BEEF-vdW run on Ti3W4 intermetallic (R-3m, rhombohedral) finished: mean atomic volume = 16.2 Å^3/atom
HSE06 hybrid DFT run on Ru2TaNbC3 (ruthenium tantalum niobium carbide) (P-1, triclinic) finished: mean atomic volume = 11.6 Å^3/atom
PBEsol+D3(BJ) run on ordered Mg0.5Hg0.5SiAs2 (I-4, tetragonal), Te substitutional on As, 1-in-20 replacement (remark: doubtful: it includes the strain energy of another functional's geometry) finished: substitutional energy = 0.97 eV
OFR2 run on beta-MoGe2 (I4/mmm, tetragonal) finished: average DOS within approximately ±0.4 eV of the Fermi level = 0.239 states/eV per atom
PET-MAD-S 1.6 (machine-learned potential) run on InGa6As7 (indium gallium arsenide) (R3, rhombohedral), neutral missing Ga atom (site 2 of 2), 28-atom supercell, referenced to the pure elements finished: E_form = 3.67 eV
GGA-PBEsol run on NiGa2O4 (nickel gallium oxide) (Imma, orthorhombic), P substitutional on O (next to 3 Ga and 1 Ni), 1-in-16 replacement (remark: not the ground state) finished: total spin magnetic moment of the cell = 7 Bohr magnetons, largest local spin magnetic moment μ_spin = 1.566 Bohr magnetons
TPSSh run on Sb4SiSe7S (R3m) finished: calculated band-gap energy = 1.10 eV
r2SCAN meta-GGA run on NbVMo8Si6 (C2), neutral Si vacancy (next to 8 Mo and 2 Si), 32-atom cell, from the pure elements finished: E_form = 2.40 eV
r2SCAN meta-GGA run on anticotunnite Mg2Si, Ag substitutional on Mg (12-fold site), 1-in-16 replacement finished: a-axis length = 6.989 Å, unit-cell edge length b = 4.148 Å, cell parameter along the c axis = 7.990 Å, average nearest-neighbor distance at the 12-coordinate dopant site = 2.978 Å, lattice volume change on a per-atom basis = -1.266 %
WC run on FeAsTe (110) surface (P21/c, monoclinic), 8.2 Å thick layer (remark: doubtful: it includes the strain energy of another functional's geometry) finished: surface energy = 1.70 J/m2
GGA-PBEsol run on TlTaSe3 (thallium tantalum selenide) (Pnma, orthorhombic), (001) face, 14.7 Å thick layer finished: E_vac − E_VBM = 5.04 eV
r2SCAN+D3(BJ) run on TaBSe (R-3m, rhombohedral), neutral missing Ta atom, 24-atom supercell finished: average outward movement of the atoms coordinating the defect site = -0.022 Å, maximum change in position of a host atom = 0.060 Å